Computed values

formula; symmetry; system; theory; net magnetic moment μ [μB/atom]
Al3MnNi2Y3; P-62m, #189; -0.75% equibiaxial strain in (0001); r²SCAN; 0.39
V2MgP2O10; C2/m, #12; uniaxially strained by -1% along [010]; GGA-PBEsol; 0.13